Calculated properties

transition-state theory on HSE06-D3(BJ)//r²SCAN+rVV10 run on amorphous SiO2 with 4.1 OH per nm², reaction O-H* + Ru(C6H6)(chd) → O-Ru(C6H6)(chd·H)* (Ru(C6H6)(chd) = (benzene)(1,3-cyclohexadiene)ruthenium) at a full inhibitor layer of acetic acid (bound by AcOH + OH* → C2H3O2* + H2O; 3.4 per nm²), less one molecule per cell,, 1.45 nm² cell, gas at 10 Pa (remark: not checked against measurements; a spectator ligand has slipped on or left its metal; an unconfirmed saddle; one patch of a glass that a learned potential made; the product can fall back, so it assumes a further step that takes 1 s; the slab has a lower form; with estimated vibrations) finished: log₁₀ of the net reaction rate per surface site (s⁻¹) at 150 °C, side reactions ignored = -21.1, log₁₀ of the net reaction rate per surface site (s⁻¹) at 250 °C, side reactions ignored = -20.0, log₁₀ of the net reaction rate per surface site (s⁻¹) at 350 °C, side reactions ignored = -19.2